Within r2SCAN+rVV10, the reaction Ge-H* + Hf(NMe2)4 → Ge-Hf(NMe2)3* + HNMe2 (ligand exchange on a hydrogen-ended surface) on Ge(100)-(2×1), with one H on each dimer atom (1.28 nm² cell) (remark: not checked against measurements) is found to have an E_ads of the unreacted molecule (negative = bound) of -0.69 eV, an E(separated products) − E(separated reactants) of -0.49 eV, a reaction energy from separated reactants to adsorbed products, before desorption of -0.89 eV and an energy needed to release the adsorbed product into the gas phase of 0.40 eV.
The reaction Ru(EtCp)2 → C14H17Ru* + H* (by C-H scission; Ru(EtCp)2 = bis(ethylcyclopentadienyl)ruthenium) at a full inhibitor layer of butanal (bound by butanal → C4H7O* + ½ H2; 5.9 per nm²), less one molecule per cell, on pristine Mo(110) (1.54 nm² supercell) was studied in r2SCAN+rVV10, where its reacting C-H distance at the transition state equals 1.66 Å, its reacting H-Mo distance at the transition state equals 2.14 Å and its reacting C-Mo distance at the transition state equals 2.35 Å.
the reaction Cu(Me-amd)* + H* → Cu* + HMe-amd* on Cu(111) (HMe-amd: N,N'-dimethylacetamidine, Me-amd: N,N'-dimethylacetamidinate) was studied in optB88-vdW//rev-vdW-DF2 (remark: this method puts whole depositions too far uphill), where its ΔEr (each adsorbed species calculated separately) equals 0.02 eV.
Within PBEsol on HSE06 geometries, the model's 2 As atoms bonded to two Ga, one As and one H in the GaAs in a stack of As-terminated GaAs(001)/Al2O3 heterostructure (remark: atoms' shifts narrowly missed their lab check; one small model of the interface) is found to have a mean initial-state As 3d core-level shift (CLS), referenced to the average BE inside the GaAs of 0.78 eV, a minimum initial-state As 3d core-level shift relative to the mean line inside the GaAs of 0.68 eV and a highest initial-state contribution to the As 3d XPS shift from the mean line inside the GaAs of 0.87 eV.
Hf substituting for S in free-standing monolayer 1T-HfS2 was studied in dielectric-dependent range-separated hybrid r2SCAN (remark: a further charge may be stable; a charge is only barely stable), where its charge state with the lowest formation energy at midgap EF equals 2 e, its stable charge state, max. equals 2 e and its minimum stable charge state equals -2 e.
Within r2SCAN ΔSCF on r2SCAN+rVV10 geometries, a Si atom (in Cl5Si2; bonded to 2 Cl and Si, and to O of the surface) of the adsorbed product of the step O-H* + Si2Cl6 → O-Si(SiCl3)Cl2* + HCl (SiCl3 = trichlorosilyl) on SiO2(101) (α-cristobalite, single SiOH: 4.9 nm⁻²) (θ = 0.61 nm⁻²) (remark: not checked against measurements; the product may have lower forms) is found to have a ΔBE(Si 2p3/2) vs. Si bonded to 3 Cl and Si in Si2Cl6(g) of -0.53 eV, an initial-state Si 2p3/2 CLS vs. Si with 3 Cl and one Si as nearest neighbors in Si2Cl6 vapor of -0.10 eV and a ΔBE_final-state(Si 2p3/2) vs. Si bonded to 3 Cl and Si in Si2Cl6(g) of -0.43 eV.
the complexation reaction [AlF5(H2O)]²⁻ + F⁻ = [AlF6]³⁻ + H2O in water was studied in ωB97M-V/SMD//B3LYP-D4 with 12 explicit outer waters (remark: this method missed its lab check; the method's mean absolute error on like measurements is 1.8 log units), where its log10 of the stability constant at 25 °C equals 1.3 and its ΔG°_rxn(25 °C) equals -7.4 kJ mol⁻¹.
GaN (P63mc) with S on 2.78% of the N sites (1.2×10²¹ cm⁻³) (periodic array of neutral dopants, at the undoped r2SCAN lattice, no spin-orbit coupling) was studied in HSE06 on r2SCAN geometries (remark: not checked against measurements), where its Fermi velocity relative to that of the undoped band, corrected for supercell zone folding equals 1.01, its fraction of spectral weight remaining in the unfolded band at the Fermi surface (FS) equals 95 %, its S character of the band at the Fermi surface equals 0.8 % and its fraction of the band on the replaced host atom prior to doping, at the Fermi surface equals 1.8 %.
Within r2SCAN+rVV10, a Si atom (bonded to 2 N and 2 C) of intact adsorbed SiMe2(NMe2)2 on pristine AlN (10-10) facet (θ = 1.08 nm⁻²) (remark: at best metastable, as a reacted form is lower) is found to have a bond distance R(Si–N) of 1.82 Å, a smallest bond length d(Si–C) of 1.85 Å, a largest bonded Si–C distance of 1.87 Å and a vertical distance above the highest heavy atom of the adsorbate-free surface of 2.9 Å.
Within DFT-r2SCAN, a freestanding 0.64-nm-thick (001)-oriented thin film of TiSi2 (titanium disilicide) (Fddd) (a < b < c setting, 3 atomic planes) is found to have a N(EF) of 0.650 states/(eV atom).
Within r2SCAN+rVV10, the reaction Me* + H* → CH4 (ligand's removal by adsorbed hydrogen; following CH4 → Me* + H*) on bare Ir(111) (1.02 nm² cell) is found to have a Bader net atomic charge on the reacting C atom, transition state of -0.16 e and a Bader net atomic charge on the reacting H atom, transition state of 0.07 e.
the aqueous conversion of C2H8O7P2 (singlet, closed by a hydrogen bond from an acidic OH to another of its oxygens, protonated at alcohol O and phosphoryl O ×4) to C2H8O7P2 (singlet, protonated at alcohol O and phosphoryl O ×4) (ligand, in any protonation state: 1-hydroxyethane-1,1-diphosphonate) was studied in PBE0-D3(BJ)/SMD//B3LYP-D4 with no outer waters (remark: not checked against measurements), where its ΔG° at 25 °C equals 8.3 kJ mol⁻¹.
Within rev-vdW-DF2//r2SCAN+rVV10, dicarbonyl(methylcyclopentadienyl)(nitrosyl)molybdenum adsorbed on a full inhibitor layer of acetylacetone (enol) (bound by Hacac + OH* → C5H7O2* + H2O; 3.6 per nm²) on amorphous Al2O3 with 7.2 OH per nm² (1.11 nm² cell) (remark: not checked against measurements; one patch of a glass that a learned potential made; the slab has a lower form) is found to have an adsorption energy for molecular (undissociated) adsorption, negative if favorable of -0.54 eV.
Ni(100) + 4.2 N/nm² (adsorbed on the bare surface) (0.96 nm² surface cell) was studied in r2SCAN+rVV10 (remark: its electronic state is in doubt), where its average Bader charge on added N atoms coordinated to 4 Ni equals -1.05 e and its average N–Ni bond length of added N bonded to 4 Ni equals 1.824 Å.
Within r2SCAN+rVV10, ZB Al0.67Sc0.33N containing 16.7% lanthanum (cation basis) (zero stress, one Al24Sc16La8N48 special quasirandom structure (SQS)) is found to have an average Bader charge of Al of 2.47 e, an average Bader charge of Sc of 1.85 e, an average Bader charge of La of 1.78 e and an average Bader charge of N of -2.15 e.
Within harmonic transition-state theory on RPBE//rev-vdW-DF2, the reaction Al(CH3CH(CH2)CH3)3* → Al(CH3CH(CH2)CH3)2* + CH3CH(CH2)CH3* on Al-terminated θ-CuAl2(001) precovered with 2.7 CH3CH(CH2)CH3 per nm² (1.83 nm² cell) (remark: the layer rearranges into a higher form than its reference, and a lower one may exist; the search may have missed a lower arrangement of the layer; no saddle, as the path falls straight to the products; may be too fast, as any rise to the separated fragments isn't counted) is found to have a log10 of the reactive sticking coefficient at 300 °C, neglecting site blocking by the layer of -29.3.